Al(N(CH3)2)(C2H5)/Al3Ti(110) (Al-terminated) was studied in rev-vdW-DF2, where its Bader net charge Q_ads equals -0.46 e, its ΔΦ (after minus before adsorption) at one adsorbate per 1.4 nm² equals -0.38 eV and its highest harmonic wavenumber of the adsorbate equals 2978 cm-1.

Within r²SCAN, the (111) surface plane of Al1 Rh1 in #221 (15.5 Å slab cut with a step profile, in-plane cell lengths 4.21 and 7.29 Å, Al lying 0.66 Å inward of the outermost atom) is found to have a Bader charge of 1.61 e and a nearest Al–Rh separation of 2.491 Å.

the gas-phase reaction Al(NEtMe)3 + H2S → Al(NEtMe)2(SH) + HNEtMe was studied in transition-state theory on CCSD(T)//PBE0-D3(BJ) (remark: not checked against measurements; the reactants first form a complex; the barrier from the reactants' complex may be much higher), where its decadic logarithm of the rate per molecule (s⁻¹) at T = 200 °C with 100 Pa of the co-reactant equals 2.7, its decadic logarithm of the rate per molecule (s⁻¹) at T = 300 °C with 100 Pa of the co-reactant equals 2.5 and its decadic logarithm of the rate per molecule (s⁻¹) at T = 400 °C with 100 Pa of the co-reactant equals 2.4.

Within HSE, H adatom on free-standing monolayer SnO is found to have a thermodynamically stable charge state with the Fermi level at mid-gap of 1 e, a q_max (stable charge states) of 1 e and a lower limit of the stable charge-state range of -1 e.

Mg_W substitutional defect in amorphous W2C (mean value over the sites sampled) was studied in r²SCAN (remark: not checked against measurements; a learned potential made the glass; only 2 sites gave a value; sites were chosen for an easy hop of the host's atom), where its vacancy binding energy, E_b, with a neighbouring W vacancy (positive if attractive) equals -0.10 eV.

Within transition-state theory on optB88-vdW//r2SCAN+rVV10, the reaction RuO2(OH)(μ-O)* + H2 → (RuO2(OH)(μ-O)·H2)* (with its H-H bond parted) on methylated amorphous SiO2 (a model of SiOCH), with 2.8 Si-CH3 and 1.4 OH per nm², carrying the product of C-H* + RuO4 → C-(RuO4·H)* (1.45 nm² surface unit cell, gas-phase pressure of 10 Pa) (remark: not checked against measurements; a higher saddle may lie on the way; a spin crossing wasn't calculated; one patch of a glass that a learned potential made; the path was followed in a higher electronic state; the slab may have a lower form; with estimated vibrations) is found to have a log10 of the net rate per site in s⁻¹ at 150 °C, for this reaction in the absence of competing ones of -13.9, a log10 of the net rate per site in s⁻¹ at 250 °C, for this reaction in the absence of competing ones of -10.7, a log10 of the net rate per site in s⁻¹ at 350 °C, for this reaction in the absence of competing ones of -8.6 and a log10 of the net rate per site in s⁻¹ at 450 °C, for this reaction in the absence of competing ones of -7.1.

Within PBEsol + non-self-consistent spin-orbit coupling on rescaled r2SCAN geometries, a free-standing [110] nanowire (d = 0.57 nm) of Al1 Ir1 in #221 (8 atoms per unit cell, composition Al4Ir4) is found to have a broadened density of states at the Fermi level (E_F in the band gap) of 0.237 states/(eV atom).

A Cl atom (bonded to Si of the surface; one of 2 alike) of reacted Cl2 (split into 2 × Cl (on Si)) on Si(100)-(2×1), with one OH and one H on each dimer, and every OH on the same side of the row (coverage 0.85 per nm²) was studied in HSE06 ΔSCF on r2SCAN+rVV10 geometries (remark: not checked against measurements; other products may be lower), where its Cl 2p3/2 binding energy shift relative to Cl bonded to Cl in gas-phase Cl2 equals -4.11 eV.

an extra Ru atom in borophosphosilicate glass with three B and two P to 14 Si (Fermi level at mid-gap) was studied in r2SCAN+rVV10 on r2SCAN geometries (remark: not checked against measurements; the glass is a bond-switching model), where its energetically favoured charge state equals 1 e.

polar orthorhombic (Pca21) ZrO2 with Ca on 3.12% of the cation sites and compensating vacancies on 1.56% of the O sites ((001) film at +1% biaxial strain, one quasi-random Zr31CaO63 cell) was studied in r²SCAN (remark: not checked against measurements), where its cell parameter a equals 5.341 Å, its b lattice parameter equals 5.127 Å and its c-axis lattice parameter equals 5.087 Å.

wurtzite GaN doped with 8.33% Gd on the cation sites (single-domain (0001) epitaxial film, +1% biaxial strain, alloy modeled by one Ga44Gd4N48 SQS) was studied in r2SCAN+rVV10 (remark: not checked against measurements), where its piezoelectric coefficient e33 equals 1.20 C/m2, its piezoelectric coefficient e31 equals -0.41 C/m2, its piezoelectric coefficient e15 equals -0.26 C/m2 and its effective e31 of a clamped film equals -0.80 C/m2.

an interstitial metal atom, Bi, in organosilicate low-k dielectric (SiCOH) with [CH3]/[Si] = 2/3 (E_F halfway between the valence and conduction band edges) was studied in DD-PBE0 on r2SCAN geometries (remark: not checked against measurements; the glass is a bond-switching model), where its energetically favoured charge state equals 0.00 e.